Calculated properties

HSE06-D3(BJ)//r²SCAN+rVV10 with a ωB97M-V cluster correction gives the etch step (*O)SiF3 + HBr(g) → *OH + SiBrF3(g) (HBr breaking the last Si-O back bond; once the site has reacted with 2 HF) on amorphous SiO2 with a surface OH density of 4.1 nm⁻² (at the Si that starts bonded to F at 1.56, F at 1.57, F at 1.57 and O at 1.60 Å, whose 1.60 Å bond breaks, 1.45 nm² cell) (remark: not checked against measurements; a better way to the gas may need less; one patch of a glass that a learned potential made; one site of one small amorphous model; the surface is metastable, as it has a lower form) a desorption energy of the gaseous product of 0.44 eV.
optB88-vdW//rev-vdW-DF2 predicts that the Mo2N(001) slab (β phase, Mo/N termination) with MoO(OH)Cl2 adsorbed (remark: the same calculation in rev-vdW-DF2 missed its lab check) has a formation energy (against Mo(s), HCl(g), H2O(g) and H2(g)) of -6.13 eV.
transition-state theory on optB88-vdW//r²SCAN+rVV10 predicts that MoCl5 adsorbed on a full inhibitor layer of trichloro(propyl)silane (bound by Si(nPr)Cl3 + H* → SiC3H7Cl2* + HCl; 2.7 per nm²) on amorphous Al2O3 with 7.2 OH per nm² (1.11 nm² cell) (remark: not checked against measurements; one patch of a glass that a learned potential made; the slab has a lower form; with estimated vibrations) has a Arrhenius activation energy of molecular desorption (400 °C) of 0.92 eV, a log10 of the rate constant of molecular desorption in s⁻¹ (250 °C) of 7.6, a log10 of the rate constant of molecular desorption in s⁻¹ (400 °C) of 9.6 and a log10 of the rate constant of molecular desorption in s⁻¹ (550 °C) of 10.9.
PBEsol on HSE06 geometries gives interstitial H in HfO2 [Pca21] (charge 0, spin 1/2, about C1 symmetry, nucleus: Hf with 7 O at 2.04 to 2.32 Å and 1 H at 2.30 Å, 2.3 Å from the atom with the most spin) (remark: this charge is never the stable one; the electron may be partly the host's own) a net spin on the atom (in its Voronoi cell) of 0.084 electrons.
DFT (PBEsol) gives the band of the antisymmetric Hf-Cl stretch of Cl bonded to Hf (mixed with the skeletal bend at In bonded to six O; the higher in wavenumber of 2 such; one mode per cell) at the reacting site after the step O-H* + HfCl4 → O-HfCl3* + HCl on hydroxylated bixbyite In2O3(111), with 3.4 bridging OH per nm² (1.8 nm² cell) (remark: the product may have lower forms) a mean length of the stretching bonds of 2.344 Å.
r²SCAN+rVV10 predicts that the reaction C5H5* + H* → CpH (ligand's removal by adsorbed hydrogen; following CpH → C5H5* + H*) on bare W(110) facet (1.13 nm² cell) has a zero-point correction to the activation barrier of -0.05 eV and a zero-point correction to the reaction energy (to the separated products) of 0.14 eV.
r2SCAN meta-GGA predicts that an O atom (bonded to 2 In and 2 Ga; to 1 In and 2 Ga without the defect; 3.62 Å from the defect) at an O vacancy (charge +2; the missing O was bonded to 2 In and 1 Ga; nearest metals In at 2.1 Å, Ga at 2.5 Å, In at 2.6 Å, In at 3.2 Å and In at 3.3 Å) in non-crystalline In-Ga oxide of metal composition In:Ga = 1:1 (remark: not checked against measurements; a learned potential made the glass; includes a lasting rearrangement of the glass; without the cell's charged background, about 0.2 eV higher per unit of positive charge; with the core hole its sign may differ) has an initial-state O 1s binding-energy shift (relative to its element's mean in the defect-free film) of 0.50 eV and an initial-state O 1s binding-energy shift (relative to the same atom without the defect) of 0.54 eV.
transition-state theory on r²SCAN+rVV10 predicts that the reaction HfCp(NMe2)3 → C11H22HfN3* + H* (by C-H scission; HfCp(NMe2)3 = (cyclopentadienyl)tris(dimethylamido)hafnium) at a full inhibitor layer of iodoethane (bound by EtI → C2H5* + I*; 2.7 per nm²), less one molecule per cell, on Cu (111), bare (1.48 nm² cell, gas at 10 Pa) (remark: not checked against measurements; with estimated vibrations) has a Arrhenius activation energy of the reaction from the adsorbed state (250 °C) of 0.59 eV, a log10 of the prefactor of the reaction from the adsorbed state in s⁻¹ (250 °C) of 12.7, a log10 of the rate constant of the reaction from the adsorbed state in s⁻¹ (250 °C) of 7.1 and a log10 of the reaction probability per collision (250 °C) of -1.7.